First-principles data

B2GP-PLYP-D3(BJ)//ωB97X-D3(BJ) gives the gas-phase dissociation NbEtF4 → NbEtF3 + F (remark: not checked against measurements) a bond dissociation energy at 0 K of 5.38 eV.

ωB97M-V//ωB97X-D3(BJ) predicts that the appearance of Br⁺ from gaseous SiHBr under electron impact (co-products: SiH + 2 e⁻) (remark: not checked against measurements) has a thermochemical threshold energy at 0 K of 15.46 eV.

r²SCAN predicts that the coherent (111) twin boundary in boron nitride [F4̄3m, cubic] (a rotation twin, with 10×10²⁰ free holes per cm³) (remark: not checked against measurements) has a fault energy of 92.5 mJ/m².

HSE06 gives the O-N pair (Oᵢ–Nᵢ) in silicon (in its lowest form at each charge) a relaxation volume (charge -1, Fermi level at the valence band top) of 11.9 Å³, a relaxation volume (charge -1, Fermi level at the conduction band bottom) of 14.7 Å³, a slope of the formation energy with tensile biaxial strain in the (001) plane (charge -1, Fermi level at the valence band top, minimum over orientations) of -183 meV/%, a slope of the formation energy with tensile biaxial strain in the (001) plane (charge -1, Fermi level at the valence band top, maximum over orientations) of 91 meV/%, a slope of the formation energy with tensile strain under uniaxial stress along [110] (charge -1, Fermi level at the valence band top, minimum over orientations) of -146 meV/% and a slope of the formation energy with tensile strain under uniaxial stress along [110] (charge -1, Fermi level at the valence band top, maximum over orientations) of 66 meV/%.